Computed values

Co substituting for Al at the coincidence interface of NiAl(110) with O-terminated α-quartz SiO2(0001), substituting for Al 3.4 Å from the interface plane, one solute atom per 1.74 nm², matched at 15:8 surface cells, rotated by 30°, SiO2 strained by 2.9% and 0.8% / r²SCAN (remark: not checked against measurements; an idealized interface, with no sites tried inside the SiO2; the partner has distorted) / segregation energy relative to a substitutional site in bulk NiAl (negative = favorable segregation) -0.09 eV
Mn substituting for Ni at the coincidence interface of NiAl(110) with bcc Ta(110), substituting on the most open Ni site, one solute atom per 0.70 nm², matched at 2:3 surface cells, rotated by 0°, Ta strained by 0.1% and 0.1% / r²SCAN (remark: not checked against measurements; an idealized interface, with no sites tried inside the Ta) / segregation energy relative to a substitutional site in bulk NiAl (negative = favorable segregation) -0.45 eV